First-principles data

Q: What does r2SCAN meta-GGA give for Ba2N2Pt (I4/mmm)?
A: The density is 7.35 g/cm3, the formation energy ΔEcp relative to the most competing phases is 76 meV atom⁻¹ and the cohesive energy of the solid is 4.55 eV per atom.

Q: What does DFT (PBE) give for B2 lead monoselenide?
A: The density is 8.77 g/cm3, the formation energy ΔEcp relative to the most competing phases is 239 meV atom⁻¹, the cohesive energy of the solid is 3.11 eV per atom and the Fermi-level density of states is 0.44 per eV per atom.
Measurements on PbSe (Fm-3m) find a cohesive energy of 523 kJ/mol, or 2.71 eV per atom (heats of formation). Measurements on PbSe (clausthalite, Fm-3m) find a density of 8.1 g/cm³ (288 K).